With DFT-r2SCAN, we obtain for Sn2Fe5B (I4/mcm) a volume of 13.7 Å³ per atom.
With DFT-r2SCAN, we obtain for greenockite (CdS) a magnetic moment of 0.00 μB per atom.
With DFT-r2SCAN, we obtain for FeNb4Si (P4/mcc) a shear modulus of 99 GPa and a Young's modulus of 252 GPa.
With phonons alone in r2SCAN, at 300 K, we obtain for anti-Th3P4-type Nd4Sb3 a mean free path of electrons at 300 K in r2SCAN of 1.9 nm.
With PBE0, we obtain for HfBa2O4 (I4/mmm) a formation energy of -3.25 eV per atom.
Calculations on KReO4 (I41/a) with r2SCAN+rVV10 yield a shear modulus of 16 GPa and a Young's modulus of 40 GPa.
Calculations on SrNb4O6 (P4/mmm) with r2SCAN, intrinsic part, bands filled at 300 K yield a spin Hall conductivity in r2SCAN with the spin along its own flow of 1 ħ/e S/cm and a spin Hall conductivity in r2SCAN of -29 ħ/e S/cm.
Calculations on Zn2Cu4Y (I4/mmm) with DFT-r2SCAN yield a density of 7.79 g/cm³, an energy above competing phases of 21 meV/atom, a cohesive energy of 3.47 eV/atom and a states at Fermi level of 0.47 per eV per atom.
Calculations on Nb6SrO16 (Amm2) with MPB, on r2SCAN with the gap of HSE06 yield a shortest wavelength at which a waveguide's dispersion is anomalous of 708 nm.
With DFT-PBEsol, we obtain for Sn2InCo3 (P6/mmm) a shear modulus of 66 GPa and a Young's modulus of 171 GPa.
Calculations on Cu3Sr2O5 (Immm) with r2SCAN+U yield a largest atomic moment of 0.62 μB and a magnetisation of 0.00 T.
Calculations on NbKOI4 (C2) with DFT-r2SCAN yield an electron effective mass of 1.66 electron masses.